Calculated properties

Within r2SCAN+rVV10+SOC, 1T-MnSe2 (under biaxial strain of +2.25% in the (0001) plane) is found to have a density of states within about 0.2 eV of the Fermi level of 0.279 states/eV per atom, a largest spin moment on one atom of 3.516 μB and a largest orbital moment on one atom, in size of 0.023 μB. In the lab, unstrained MnSe2 (cubic, Pa-3) shows an ordered moment of 5 μB (for Mn, 4.2 K).
MoCu2Al (P63/mmc) was studied in r2SCAN+D3(BJ)-ATM, where its net magnetic moment equals 0.30 μB/atom.
Within r²SCAN, Al4As3Bi (Amm2, orthorhombic) (with the lattice vectors of Ga4As3Bi) is found to have a lowest optical phonon at the zone centre (negative if imaginary) of 46.26 cm⁻¹.
Within GGA-PBEsol, PtPdLu2P2 (Cm, monoclinic) is found to have a volume of 17.6 Å³/atom.